{"compound": "near-interface Ga dangling bond backed by three N, SiO2 on the polar faces of GaN", "system": "0.7 Å into the GaN from interface 1, the Ga face, (0001), of GaN against SiO2, total charge 0, reaction: Ga• + H2S → Ga-SH + H", "method": "HSE06", "remark": "one path at one site in one model; the dangling bond's spin starts on another atom; a route with other bond changes is lower; the released atom ends up bonded, not free; not checked against measurements", "energy of the transition state relative to the neutral dangling bond alone and H2S in the gas [eV]": 1.93}
{"compound": "Si_2O≡Si dangling bond near the Si(001)/HfSiO4 interface", "system": "0.6 Å into the Si from interface 2, the lower (001) face of Si against HfSiO4, total charge 0, reaction: Si• + H2S → Si-SH + H", "method": "RPBE", "remark": "one path at one site in one model; the bonds that change differ from those named; the released atom ends up bonded, not free; not checked against measurements", "energy of the transition state relative to the neutral dangling bond alone and H2S in the gas [eV]": 1.94, "energy of the final state relative to the neutral dangling bond alone and H2S in the gas [eV]": 1.26}